Computed values

PBE0-D3(BJ) predicts that the gas-phase reaction ScCl3(NH3) → ScCl3 + NH3 (remark: not checked against measurements) has a bond dissociation enthalpy at 298 K of 151.8 kJ/mol and a reaction entropy at 298 K and 1 bar of 130 J/(mol K).
r2SCAN+rVV10 predicts that a free-standing (001) film of 6 cation layers cut from tetragonal (P42/nmc) ZrO2 (indexed on a 3.6 × 3.6 × 5.2 Å cell, bare) (remark: not checked against measurements) has a spacing between cation layers 1 and 2 (counted from the surface, mean of both faces) of 2.646 Å, a spacing between cation layers 2 and 3 (counted from the surface, mean of both faces) of 2.626 Å and a spacing between cation layers 3 and 4 (counted from the surface, mean of both faces) of 2.617 Å.
transition-state theory on r2SCAN+rVV10 gives the reaction SiPh(OMe)3 → C9H13O3Si* + H* (by C-H scission; SiPh(OMe)3 = trimethoxy(phenyl)silane) on clean (111) facet of Cu (A = 1.48 nm², P = 10 Pa) (remark: this method missed its lab check on sticking probabilities) a Arrhenius activation energy of the reaction from the adsorbed state (250 °C) of 1.45 eV, a log10 of the prefactor of the reaction from the adsorbed state in s⁻¹ (250 °C) of 13.0, a log10 of the rate constant of the reaction from the adsorbed state in s⁻¹ (250 °C) of -0.9, a log10 of the reverse rate constant in s⁻¹ (250 °C) of 5.1 and a log10 of the reaction probability per collision (250 °C) of -5.9.
DFT-LDA predicts that Al-doped wurtzite Ga0.75Sc0.25N with Al on 8.33% of cation sites (0 GPa, one Ga32Sc12Al4N48 quasirandom supercell, spatially uniform +P to −P switching through P6_3/mmc) (remark: not checked against measurements) has a switching barrier of 234.3 meV per formula unit and an energy of the reversed state relative to the start, with the dopants left in place of 0.3 meV per formula unit.